Simulation summary

[RPBE//rev-vdW-DF2] surface reaction SiH₃CH₃* → SiH₂CH₃* + H* over PtSi(011), Si-terminated, axes b < a < c, with a preadsorbed F density of 5.1 per nm², lateral cell area: 1.58 nm² (remark: not checked against measurements; it may split as it lands): energy change of the surface reaction, each species adsorbed on its own = 0.27 eV
[r2SCAN with half a core hole] amorphous Ga-Zn oxide (Ga:Zn = 5:1), O atom (neighbours Ga at 1.88 Å (which has 4 O), Ga at 1.90 Å (5 O), Ga at 1.91 Å (4 O); 2.16 Å from the defect) at an O vacancy (charge +2; the missing O was bonded to 2 Ga and 1 Zn; nearest metals Ga at 2.1 Å, Ga at 2.5 Å, Zn at 2.6 Å, Ga at 2.9 Å and Ga at 3.3 Å), 1 eV broadening, energy scale calibrated to ZnO's measured peak (remark: not checked against measurements; a learned potential made the glass; includes a lasting rearrangement of the glass): O K-edge absorption cross section at the 1st of 2 peaks = 1.38 Mb, O K-edge absorption cross section at the 2nd of 2 peaks = 1.30 Mb